Simulation summary

MgV2Ga4 (I4/mmm)
functional: PBEsol
frequency of the lowest Γ-point optical mode (negative values denote imaginary frequencies): 105.3 cm^-1
phonon contribution to the basal-plane electrical resistivity at 300 K: 34.05 micro-ohm cm
300 K lattice-scattering resistivity along c: 19.93 micro-ohm cm
λ: 0.323
electronic MFP λ<sub>e</sub> (T = 300 K): 5.918 nm

ScMo<sub>2</sub>Al<sub>4</sub> (I4/mmm)
functional: PBEsol
B<sub>0</sub>: 144 GPa

Li<sub>2</sub>AgAs (P6<sub>3</sub>/mmc)
functional: HSEsol
electronic density of states near the Fermi level (within about 0.2 eV): 0.043 states/eV per atom

RbTl<sub>2</sub>NbSe<sub>4</sub> (I-42m), at a pressure of 3 GPa
functional: HSE06
theoretical smallest valence-to-conduction band gap at the same k-point: 2.412 eV

BiTeO (I4/mmm), fixed BiSeO cell
functional: r2SCAN
electronic density of states near the Fermi level (within about 0.2 eV): 0.068 states/eV per atom

Hg<sub>3</sub>ZnSe<sub>2</sub>STe (Cm)
functional: Stillinger-Weber (force field)
VRH shear modulus G: 21.20 GPa
E<sub>Hill</sub>: 56.63 GPa
max. Γ phonon freq. (computed cell): 385.2 cm^-1
excess enthalpy over a mechanical mixture of R3m Hg<sub>3</sub>ZnS<sub>3</sub>Te and R3m Hg<sub>3</sub>ZnSe<sub>3</sub>Te: 1.361 meV/atom
Hill-averaged Poisson ratio: 0.336
polycrystalline P-wave velocity: 3.382 km s⁻¹

double perovskite Ba<sub>2</sub>ScNbO<sub>6</sub>, at a pressure of 4 GPa
functional: HSE06
theoretical smallest valence-to-conduction band gap at the same k-point: 4.250 eV

NiAs-type IrSn, at a pressure of 6 GPa
functional: r2SCAN+SOC
electronic density of states near the Fermi level (within about 0.2 eV): 0.405 states/eV per atom
⟨v<sub>F</sub>⟩: 7.327 10⁵ m/s

Rb<sub>3</sub>KH<sub>4</sub> (Pm-3m)
functional: PET-OMAD-S (machine-learned potential)
ΔE<sub>f</sub>: -0.2 eV per atom

LiSbSe<sub>2</sub> (R-3m)
functional: r2SCAN
orientationally averaged effective hole mass (harmonic average): 0.727 m_e

HfZrNbTe<sub>6</sub> (P3m1), biaxial ε<sub>∥</sub> = +1.6%, (0001) plane
functional: LDA
electronic density of states near the Fermi level (within about 0.2 eV): 0.508 states/eV per atom

BaSr2Sc4O9 (R-3m)
functional: rigid-ion Morse (force field)
elastic stiffness coefficient c<sub>44</sub>: 52.83 GPa
max. Γ phonon freq. (computed cell): 852.4 cm^-1
Hill-averaged Poisson ratio: 0.279
polycrystalline P-wave velocity: 6.929 km s⁻¹
aggregate shear-wave velocity V<sub>S</sub>: 3.834 km s⁻¹
Debye temperature from elastic wave velocities: 523.8 K

Cs2HgSnTe4 (I-42m)
functional: PBEsol
B<sub>0</sub>: 16 GPa

Zr<sub>4</sub>In<sub>2</sub>BO (P-3m1)
functional: HSE06
theoretical band gap: 0.0 eV

MoCoRh<sub>5</sub>Pb (Pmmm), fixed MoCoRh<sub>5</sub>Ga cell
functional: PET-OMat-S (machine-learned potential)
remark: without LO-TO splitting
highest optical phonon frequency at Γ: 271 cm^-1

InP (Cmc21)
functional: r2SCAN
unit cell dimension a: 4.170 Å
unit-cell parameter b: 7.216 Å
c lattice constant: 6.843 Å
crystallographic density D<sub>x</sub>: 4.703 g cm⁻³
mean nearest-neighbour distance: 2.555 Å
average distance from In to its 4 nearest neighbors: 2.557 Å
measured: InP (zincblende, F-43m): density = 4.783 g/cm³